Computed values

formula	space group	theory	net moment [μB/atom]
rhombohedral BeW2N4	R-3m, no. 166	r2SCAN+rVV10	0.00
tetragonal MnAl2Ge	P4/nmm, no. 129	r2SCAN	0.00
rhombohedral CdSnSe2	R-3m, no. 166	r2SCAN	0.00
clinopyroxene CoGeO3	-	r2SCAN+U	0.00
Cs2NiTe2	Cmmm	r2SCAN+rVV10	0.00
W2B	I4/m	r2SCAN	0.00
SrBeF4	Cmcm	r2SCAN	0.00
orthorhombic MgAl3As3Te	Pca21, no. 29	HSE06	0.00